Calculated properties

crystal	system	theory	remark	co-adsorption energy of both molecules before reaction (negative if bound) [eV]
trimethylsilylated α-cristobalite SiO2(101) with 2.4 OSiMe3 and 2.4 OH per nm²	etch step (*O)Si(CH3)3 + HF(g) + NH3(g) → (*O)SiF(CH3)2 + CH4(g) + NH3(g) (HF replacing CH3, with NH3 as the proton's relay), surface unit cell of 1.63 nm²	ωB97M-V//r2SCAN+rVV10 with a CCSD(T) cluster correction	not checked against measurements; a proton is already shared or passed in the adsorbed state	-1.28
β-Si3N4(0001) with NH2 and NH coverages of 6.0 and 6.0 nm⁻²	etch step (*N)2(*NH)SiBr + HF(g) + H2O(g) → (*N)2(*NH)SiF + HBr(g) + H2O(g) (HF replacing Br, with H2O as the proton's relay), 1.50 nm² supercell	HSE06-D3(BJ)//r2SCAN+rVV10 with a CCSD(T) cluster correction	not checked against measurements; a proton is already shared or passed in the adsorbed state	-1.17